crystal & symmetry & case & method & remark & result \\
\hline
polar Pca2₁ Hf0.5Zr0.5O2 containing Ga on 6.25% of cation sites together with compensating O-site vacancies on 1.56% of O sites & - & film constrained in plane to the (001) net of the polar phase, biaxially strained by 0%, own lowest-energy orientation, alloy modeled by one Hf15Zr15Ga2O63 SQS & LDA & not checked against measurements & shortest edge of the pseudocubic cell 4.986 Å; middle edge of the pseudocubic cell 5.012 Å; longest edge of the pseudocubic cell 5.185 Å \\
alpha-aluminum(III) oxide & R-3c, no. 167 & oxygen-site carbon next to aluminum-site gallium (C(O)–Ga(Al)), charge +2, C1 symmetry, local vibrational mode: the only one & PBEsol at r2SCAN's lattice & its lab check passed, but had no case like this & harmonic wavenumber 929 cm-1 \\
zincblende Ge0.5Si0.5 & - & silicon-site niobium (Nb(Si)), ordered cell, q = -1, 2 unpaired spins, no phonon-electron scattering, n_def = 1e20 cm⁻³, 300 K, BTE-RTA & PBEsol (partly with r2SCAN force constants) + T-matrix and Boltzmann transport & the same calculation in r2SCAN missed its lab check on dopants that give free carriers; leaves out scattering by the defect's spin or reorientation; from a small supercell, whose images affect the defect strongly; the real, disordered material conducts heat much less well & phonon frequency (below which 50% of the heat is carried) 1.2 THz; phonon mean free path (below which 50% of the heat is carried) 770 nm \\
scission of surface-bound CH3OH into surface-bound CH3 and OH on Ir(111) & - & - & harmonic transition-state theory on rev-vdW-DF2 & this method missed its lab check on barriers & log10 of the forward rate constant in s⁻¹ (200 °C) -8.6; log10 of the forward rate constant in s⁻¹ (300 °C) -4.7; log10 of the forward rate constant in s⁻¹ (400 °C) -2.0; log10 of the backward rate constant in s⁻¹ (300 °C, per site at unit coverages) -5.9; log10 of the reaction probability per collision from the gas (300 °C) -15.4 \\